{"compound": "W2N", "space_group": "I41/amd, No. 141", "system": "Pd_N defect", "method": "DFT-r2SCAN", "Bader charge on Pd [e]": -1.04, "μ(Pd) [μ_B]": 0, "relaxation volume [Å3]": 17.6, "minimum Pd-W distance [Å]": 2.28, "minimum Pd-N distance [Å]": 2.84}